DFT results

With ωB97X-D3(BJ), we obtain for gaseous WCp⁻ (triplet, anion of: (cyclopentadienyl)tungsten) (remark: a ground state's spin is unsure) a charge on the W atom from Hirshfeld population analysis (HPA) of -0.42 e, a charge on the Cp moiety from Hirshfeld population analysis of -0.57 e, a Hirshfeld spin on W of 1.81 and a Hirshfeld spin density on the cyclopentadienyl ligand of 0.19.
With HISS + transition-state theory with r²SCAN prefactors, we obtain for an O vacancy in amorphous InGaZnO4 of low density (5.24 g/cm³) (mean over samples) (remark: a learned potential made the glass; not checked against measurements) a log10(D [cm²/s]) (q = +2, T = 100 °C) of -25.6, a log10(D [cm²/s]) (q = +2, T = 200 °C) of -20.3, a log10(D [cm²/s]) (q = +2, T = 300 °C) of -16.9 and a log10(D [cm²/s]) (q = +2, T = 400 °C) of -14.5.
With r²SCAN+rVV10, we obtain for a surface N atom (bonded to 2 H and Al, and to Al of the adsorbate; donating an H bond to N; level with the adsorbate-free surface's top heavy atom; one of 3 alike) beside intact adsorbed AlCl3 on AlN(0001) with 0.75 ML NH<sub>2</sub> and 0.25 ML NH<sub>3</sub> together capping every top Al atom (θ = 1.00 nm⁻²) (remark: the slab has an unscreened polarization field) a d<sub>min</sub>(N–H) of 1.01 Å, a longest N–H bond of 1.02 Å, a bond distance R(N–Al) of 1.89 Å, a r(N_surf–Al_ads) of 2.05 Å and a H···A contact length of the donated hydrogen bond (A = N) of 2.37 Å.
Calculations on I atom transfer from adsorbed SiBr<sub>3</sub>I to the Si-terminated (112) surface of tetragonal MoSi<sub>2</sub>, leaving SiBr<sub>3</sub>* with harmonic transition-state theory on r²SCAN+rVV10//rev-vdW-DF2 (remark: the same calculation in rev-vdW-DF2 missed its lab check on barriers; an adsorbate has partly split) yield a log10(k<sub>f</sub>/s⁻¹) at 200 °C of 6.9, a log10(k<sub>f</sub>/s⁻¹) at 300 °C of 7.9 and a log10(k<sub>f</sub>/s⁻¹) at 400 °C of 8.6.
With DFT-r2SCAN, we obtain for the Cl<sub>Si</sub> defect in silicon an unpaired-electron count n<sub>unp</sub> at a net charge of +2 of 1, an unpaired-electron count n<sub>unp</sub> at a net charge of +1 of 0.0, an unpaired-electron count n<sub>unp</sub> at a net charge of 0 of 1, a Cl local moment for q = +2 (PAW sphere) of 0.05 μ_B and a Cl local moment for q = 0 (PAW sphere) of 0.07 μ_B.
Calculations on the Ru<sub>Al</sub> defect in alpha-aluminum oxide [#167] (total magnetization (μB): 0 for q = -1, 1 for q = -2) with DD-r²SCAN + one-dimensional multiphonon theory with HSE06 coupling (remark: one charge is never the lowest (negative U); the carrier changes its orbital on the way; from an extrapolated curve; such values missed their lab check badly, and real capture can be far faster) yield a direct nonradiative multiphonon electron capture cross section at room temperature, initial charge state -1 of 4.1e-19 cm².
Calculations on the etch step (*O)3SiF + CHF3(g) → (*O)2SiF2 + *OCHF2 (CHF3 breaking the Si-O back bond) on amorphous SiO2 with 4.1 OH per nm² (at the Si that starts bonded to F at 1.58, O at 1.60, O at 1.61 and O at 1.63 Å, whose 1.63 Å bond breaks, 1.45 nm² cell) with r²SCAN+rVV10 (remark: one patch of a glass that a learned potential made; one site of one small amorphous model; the reference surface relaxed to a lower form; the saddle may be that of another motion; the surface is metastable, as it has a lower form; charges from the smooth valence density) yield a total Bader charge Q of the gas-derived atoms in the TS structure of 0.01 e.
With LAK + Landauer transport, we obtain for the fcc Rh(111)/NaCl-type TaN(001) (4 atomic layers)/fcc Rh(111) stack (stack listed bottom to top, 15:10:15 surface unit cells, maximum strain 2.2%, twist between close-packed rows of successive crystals 4° then 4°, leads twinned) (remark: the same calculation in r2SCAN missed its lab check on sharp joins of pure metals; an idealized interface) a specific resistance of 5.53 fΩ m², a mean probability of electron backscattering at the interface of 92.5 % and a G/A (Landauer) of 0.1674 ×10¹⁵ S/m².
With DFT-r2SCAN, we obtain for one N atom replacing one O atom in amorphous In-Ga-Zn oxide (In:Ga:Zn atomic ratio 1:1:4) (host O site with Ga/Zn/In/Zn neighbours originally at 1.84/1.99/2.18/2.25 Å, E<sub>F</sub> at CB minimum, w.r.t. ½N<sub>2</sub> and ½O<sub>2</sub>) (remark: a learned potential made the glass; not checked against measurements, and a related check on crystals missed; one site in one model) an E^f (q = +1) of 5.69 eV and an E^f (q = -1) of 3.97 eV.
With optB88-vdW//rev-vdW-DF2, we obtain for cod adsorbed on Ir(211) (cod: 1,5-cyclooctadiene) (remark: the same calculation in rev-vdW-DF2 missed its lab check on binding energies) a harmonic ΔG<sub>ads</sub> at 200 °C, 10 Pa of -1.73 eV, a harmonic ΔG<sub>ads</sub> at 300 °C, 10 Pa of -1.43 eV and a harmonic ΔG<sub>ads</sub> at 400 °C, 10 Pa of -1.14 eV.
Calculations on tetragonal (P42/nmc) HfO2 with Er on 6.25% of the cation sites and compensating vacancies on 1.56% of the O sites (clamped to the polar phase's (111) plane at +2% biaxial strain, in its own lowest orientation, one quasi-random Hf30Er2O63 cell) with r²SCAN+rVV10 (remark: the tetragonal cell is distorted, and is tetragonal only on average) yield a ρ of 10.311 g/cm^3 and an effective polar phonon frequency of 255 cm^-1.
Calculations on Cl on O's site in amorphous In-Ga-Zn oxide (In:Ga:Zn = 2:1:2) (charge +1, as a chloride ion, with Cl bonded to Zn at 2.38 Å, In at 2.50 Å, In at 2.61 Å, In at 2.72 Å) with DFT-r2SCAN (remark: a learned potential made the glass) yield a highest local vibrational mode frequency of the defect (harmonic, frozen host) of 289 cm^-1 and a Bader effective charge of that Cl of -0.65 e.